Simulation summary

MoS2: monolayer MoS2 with 2 C and 2 H added, and 2 S removed, structure 7280d9 / PBEsol / energy referenced to the starting point 0.51 eV
Si: silicon with 1 C and 1 Si added, in charge state +2, structure 4783ab / PBEsol / energy referenced to the starting point 0.03 eV
ZrO2: monoclinic ZrO2 with 1 C and 1 Y added, and 1 Zr removed, in charge state −1, structure 4bb153 / PBEsol / energy referenced to the starting point 0.40 eV
BN: monolayer hexagonal BN with 1 C and 1 O added, and 3 B removed, structure edb938 / PBEsol / energy referenced to the starting point -1.48 eV
SiC: 4H-SiC with 3 C, 1 P and 1 H added, and 1 Si removed, in charge state +1, structure 353490 / PBEsol / energy referenced to the starting point 0.71 eV
defect formed in MgO by removing 1 Mg and inserting 4 H (charge state +2, geometry 80667e) / PBEsol / energy referenced to the starting point -0.12 eV
SiO2: α-quartz with 2 N, 1 P and 1 H added, and 1 O and 1 Si removed, in charge state +1, structure 04a622 / DFT (r2SCAN) / energy referenced to the starting point -2.02 eV
Ru: the Ru(0001) surface with 3 N and 3 H added, and 1 Ru removed, structure ed2f82 / PBEsol / energy referenced to the starting point 0.04 eV
MoTe2: monolayer MoTe2 with 1 N, 1 O and 1 H added, and 1 Mo removed, structure 3fc72f / PBEsol / energy referenced to the starting point 0.23 eV
Al2O3: α-Al2O3 with 1 N added and 3 O removed, in charge state +1, structure 62be73 / PBEsol / energy referenced to the starting point -0.04 eV
HfO2: polar orthorhombic HfO2 with 1 C and 1 Zr added, and 1 Hf and 2 O removed, in charge state +2, structure b5d69c / PBEsol / energy referenced to the starting point 0.44 eV
TiN: the TiN(001) surface with 2 O, 1 W and 3 H added, structure c9c3b0 / PBEsol / energy referenced to the starting point -0.18 eV
WS2: monolayer WS2 with 1 O and 2 H added, and 2 W removed, structure 94adc2 / DFT (r2SCAN) / energy referenced to the starting point -2.07 eV
InAs: InAs with 4 As added, in charge state +1, structure 5ea8c6 / PBEsol / energy referenced to the starting point 0.59 eV
AlN: AlN with 5 N added, in charge state +2, structure dee68a / PBEsol / energy referenced to the starting point -0.64 eV
GaN: GaN with 2 Ga and 1 Mg added, in charge state +2, structure 0ef968 / PBEsol / energy referenced to the starting point 0.52 eV